ZrVB₄ in P6/mmm by OFR2 → power reflection coefficient at 589 nm 51.18 %, refractive index at 589 nm 2.751, imaginary part of the refractive index at 589 nm 2.910, refractive index at 193 nm 2.326, imaginary part of the refractive index at 193 nm 1.786
Ta₂Nb in P3̄m1 by r2SCAN meta-GGA → power reflection coefficient at 589 nm 47.12 %, imaginary part of the refractive index at 589 nm 2.550, refractive index at 193 nm 1.151, imaginary part of the refractive index at 193 nm 3.076
TaNb3SeS11 in Pm by r2SCAN+D3(BJ) → power reflection coefficient at 589 nm 41.78 %, refractive index at 589 nm 4.337, imaginary part of the refractive index at 589 nm 1.147, refractive index at 193 nm 1.743, imaginary part of the refractive index at 193 nm 2.290
Au₃Ag in Pmm2, neutral Ag monovacancy (V_Ag), 32-atom cell by GGA-PBEsol → power reflection coefficient at 589 nm 66.53 %, refractive index at 589 nm 1.237, imaginary part of the refractive index at 589 nm 3.127, refractive index at 193 nm 1.427, imaginary part of the refractive index at 193 nm 1.367
HfPtAl in P-62m by r2SCAN meta-GGA (remark: doubtful: the cells may differ in a second way, such as a distortion that only some of them made, so their differences needn't come from the stated change) → power reflection coefficient at 589 nm 55.15 %, refractive index at 589 nm 4.333, imaginary part of the refractive index at 589 nm 3.194, refractive index at 193 nm 1.781, imaginary part of the refractive index at 193 nm 2.112
ordered Hf₀.₇₅Zr₀.₂₅O₂ in Pm by HSE06+BSE → power reflection coefficient at 589 nm 17.20 %, refractive index at 589 nm 2.417
FeNiTi₂O₆ in R3 by GGA-PBEsol → power reflection coefficient at 589 nm 27.49 %, refractive index at 589 nm 3.088, imaginary part of the refractive index at 589 nm 0.570, refractive index at 193 nm 1.679
MgSc₂Sn₂ in P4/mbm by LAK → power reflection coefficient at 589 nm 53.51 %, refractive index at 589 nm 2.774, imaginary part of the refractive index at 589 nm 3.102, refractive index at 193 nm 1.000, imaginary part of the refractive index at 193 nm 2.421
graphite (carbon) in P6₃/mmc by AK13 → power reflection coefficient at 589 nm 26.30 %, refractive index at 589 nm 2.398, imaginary part of the refractive index at 589 nm 1.212, refractive index at 193 nm 0.843; vs measured: refractive index 2.5 (graphite, at 589 nm)
Ti₄NbVSi₄ in P4/m by GGA-PBEsol → power reflection coefficient at 589 nm 51.89 %, refractive index at 589 nm 3.462, refractive index at 193 nm 1.945, imaginary part of the refractive index at 193 nm 2.429
Sr2TaNbO6 in Fm-3m by DFT-LDA → power reflection coefficient at 589 nm 11.32 %, refractive index at 589 nm 0.799, imaginary part of the refractive index at 589 nm 0.606, refractive index at 193 nm 2.354, imaginary part of the refractive index at 193 nm 1.659
kesterite CZGS, Ga at the Cu position (Ga_Cu) (site 1 of 2), 1 in 8 by GGA-PBEsol → power reflection coefficient at 589 nm 27.86 %, refractive index at 589 nm 3.000, refractive index at 193 nm 2.324, imaginary part of the refractive index at 193 nm 2.133
HfTi₂Ru₂NiGa₂Al in Amm2 by MVS → power reflection coefficient at 589 nm 56.14 %, refractive index at 589 nm 3.946, imaginary part of the refractive index at 589 nm 3.394, refractive index at 193 nm 1.337, imaginary part of the refractive index at 193 nm 2.148
molybdenum digermanide in P6₂22 by optB86b-vdW → power reflection coefficient at 589 nm 58.80 %, imaginary part of the refractive index at 589 nm 3.564, refractive index at 193 nm 1.523, imaginary part of the refractive index at 193 nm 3.514
ordered Hf₀.₂₅Zr₀.₇₅O₂ in Pm by HSE06+BSE → power reflection coefficient at 589 nm 17.80 %, refractive index at 589 nm 2.460
AlIrCo4 in F-43m by GGA-PBEsol → power reflection coefficient at 589 nm 62.31 %, refractive index at 589 nm 3.292, imaginary part of the refractive index at 589 nm 4.065, refractive index at 193 nm 1.879, imaginary part of the refractive index at 193 nm 1.711